Simulation summary

According to vdW-DF, Mn₅Cu in Cmmm, #65 (remark: doubtful: the run may have ended in a false, metastable or unconverged electronic or spin state) has a density of states within about 0.2 eV of the Fermi level of 1.449 states/eV per atom and a largest spin moment on one atom of 0.004 μB.
At the DFT-r2SCAN level, merenskyite (PdTe₂) shows a lowest optical phonon at the zone centre (negative if imaginary) of 76.48 cm⁻¹.
At the DFT-HSE06 level, Pb₂MgSnTe₄ in R3m, #160 (-1% biaxial strain in the (11-20) plane) (remark: without LO-TO splitting) shows a highest zone-center phonon frequency of 204 cm⁻¹.
At the DFT-r2SCAN level, MgSrCu₂ in P6₃/mmc, #194 shows a density of 4.318 g/cm³, a mean distance to the nearest neighbour of 2.711 Å, a lattice constant a of 4.454 Å, a lattice constant c of 10.70 Å and a mean distance from the Sr site to its 14 nearest neighbours of 3.505 Å.
According to PET-MAD-S 1.6+D3(BJ) (machine-learned potential), AlN in P4₂/mnm, #136 (-1% biaxial strain in the (110) plane) has an energy relative to the unstrained cell of 3.107 meV/atom and a mean in-plane stress, positive in tension of -4.670 GPa.
According to DFT-HSE06, Mo₂VC in P6₃/mmc, #194 has a computed band gap of 0.00 eV.
According to DFT (LDA), Al₂NP in R3m, #160 has an elastic constant C44 of 49.73 GPa, a Poisson's ratio (Hill average) of 0.289, a Vickers hardness (empirical estimate) of 8.531 GPa, a longitudinal speed of sound in a polycrystal of 8.245 km/s, a transverse speed of sound in a polycrystal of 4.491 km/s and an elastic Debye temperature of 609.3 K.
According to DFT-r2SCAN, In₄AlP₅ in Imm2, #44 has a mean electron effective mass of 0.11 electron masses.
According to MS1, InGaAl₂P₄ in Cm, #8 (-3% biaxial strain in the (001) plane) has an energy relative to the unstrained cell of 20.09 meV/atom and a mean in-plane stress, positive in tension of -5.100 GPa.
According to BEEF-vdW, InVO₄-V (+1.5% biaxial strain in the (001) plane) has a computed band gap of 1.54 eV.
According to DFT-PBEsol, B3P2Bi in P3m1 has a bulk modulus of 128 GPa.
At the PET-MAD-S 1.6 (machine-learned potential) level, Na₂Mg₂AsSb in P4mm, #99 shows a lowest optical phonon at the zone centre (negative if imaginary) of 78.31 cm⁻¹.
According to DFT-r2SCAN, Ca₆HfSe₅S₃ in Fmm2, #42 has a mean distance from Se to its 5 nearest neighbours of 2.891 Å.
According to vdW-DF2, LiZn₂InSe₄ in I4̄2m, #121 has a hole mass (harmonic mean over directions) of 0.290 m_e.
According to DFT-r2SCAN, NbCo2Cu in Immm has a volume of 12.2 Å³ per atom.
According to LDA+U, DyCoSi3 in I4mm (on the lattice of DyIrSi3) has a net magnetic moment of 0.99 μB per atom.
According to AM05, Pd₂B in P6₃/mmc, #194 has a formation energy of -0.18 eV per atom.
At the BEEF-vdW level, SnPbSi₂Te₆ in P312, #149 shows a density of states within about 0.4 eV of the Fermi level of 0.403 states/eV per atom.
According to PBEsol+SOC, CoPtCu in P4/nmm has a computed band gap of 0.00 eV.
At the MS1 level, SrSn₂Br₅Cl in Cm, #8 shows a mean electron effective mass of 0.84 electron masses.
According to DFT-r2SCAN, MoRu in P21/m has a mean distance from the Ru site to its 12 nearest neighbours of 2.742 Å.
According to DFT-r2SCAN, LaAuGa₆ in P4/mmm, #123 (at 15 GPa) (remark: without LO-TO splitting) has a highest zone-center phonon frequency of 307 cm⁻¹.
At the DFT-PBEsol level, C49 ZrSi₂ (at 3 GPa) shows a density of states within about 0.2 eV of the Fermi level of 0.215 states/eV per atom.
At the DFT (LDA) level, Ni6In5Sn in R32 shows a computed band gap of 0.00 eV.
According to r2SCAN+D3(BJ), GaAlP₂ in R3m, #160 (+1.5% biaxial strain in the (0001) plane) has an energy relative to the unstrained cell of 5.680 meV/atom and a mean in-plane stress, positive in tension of 2.989 GPa.
According to PET-OMat-S (machine-learned potential), Ni₉GaGe₂ in P3̄m1, #164 has a volume of 11.4 Å³ per atom.
According to DFT-HSE06, La₂PdZnAs₂O₂ in P4̄m2, #115 (+0.8% uniaxial strain along [100]) has a volume of 18.8 Å³ per atom.
According to DFT-HSE06, Ti₂Sn in P6₃/mmc, #194 (+3% biaxial strain in the (0001) plane, other dimensions held) has an energy relative to the unstrained cell of 31.83 meV/atom and a mean in-plane stress, positive in tension of 8.814 GPa.
At the SevenNet-l3i5 (machine-learned potential) level, ZrWCoSi₂ in I4̄m2, #119 (-1.5% biaxial strain in the (110) plane) shows a volume of 15.3 Å³ per atom.
At the DFT-PBEsol level, IrPTe in Pca2₁, #29 shows a lowest optical phonon at the zone centre (negative if imaginary) of 111.2 cm⁻¹, a mean electronic relative permittivity of 18.33, a mean lattice thermal conductivity at 300 K of 33.78 W/(m K), a mean lattice thermal conductivity at 300 K with a single isotope of each element of 37.30 W/(m K) and a long-wavelength refractive index (mean over directions) of 4.281.
According to DFT-r2SCAN, NiPd5 in P-62m has a lattice constant c of 4.537 Å.
At the DFT-HSE06 level, BiGaF₆ in R3̄, #148 (on the lattice of BiInF6) (remark: doubtful: a control may not isolate what it is meant to, or may not be quite as described) shows a computed smallest direct gap of 6.464 eV.